First-principles data

Q: What does HSE06 give for untwinned (type-A) NiSi2(111)/Si(111) heterointerface with P atoms occupying Si sites (1.95×10¹⁴/cm²) (remark: a lone dopant may differ; an idealized interface; the same calculation in r2SCAN failed its lab check)?
A: The ΔE_seg (bulk Si → interface) is -0.56 eV, the ΔE_seg (NiSi2 bulk → interface) is -0.78 eV, the partition energy ΔE_part (NiSi2 − Si) is 0.22 eV and the n-SBH shift relative to the undoped interface is -0.66 eV.

Task: estimate the r2SCAN+rVV10 result for In(101) on TiO2-ended SrTiO3(001) (cubic perovskite structure) (remark: this method failed a lab check: a work of adhesion's change between two substrates).
Answer: work of separation W_sep 0.70 J/m^2, work of adhesion (limited to the metal's work of cohesion) 0.70 J/m^2 and θc 69 deg

Task: estimate the r2SCAN+rVV10 result for orthorhombic Sr2PdO3(001)/hexagonal InN(10-10).
Answer: work of separation W_sep 1.18 J/m^2, shortest nearest-neighbour distance across the interface 2.21 Å and interfacial dipole energy -2.43 eV

Task: estimate the r2SCAN+rVV10 result for MgF2(110) (rutile type) covered by Sb(0001).
Answer: equilibrium interface separation deq 2.53 Å

Task: estimate the r2SCAN+rVV10 with HSE06 band edges result for fcc Al(111)/tetragonal Cu2ZnGeS4(103) (remark: this method failed a lab check: a barrier's change between two metals on one substrate).
Answer: ΦBn 0.83 eV and ΦBp 0.83 eV

Q: What does r2SCAN+rVV10 give for Fm-3m TbN(100) on P41212 TeO2(100)?
A: The work of separation W_sep is 0.96 J/m^2, the shortest nearest-neighbour distance across the interface is 2.02 Å and the interfacial dipole energy is -0.73 eV.

Task: estimate the r2SCAN+rVV10 result for monolayer HfSe2 contacted by Mo(100).
Answer: energy per unit area to separate the interface into unrelaxed slabs 2.108 J/m^2, interfacial separation d_int 1.813 Å, contact work function 3.915 eV and change in E_vac after adding the 2D layer 0.881 eV

Q: What does HSE06 give for tetragonal CuGaSe2(110) on top of zinc-blende BeTe(110) (remark: this method missed its lab check)?
A: The ΔEc (CuGaSe2 relative to BeTe) is -1.24 eV.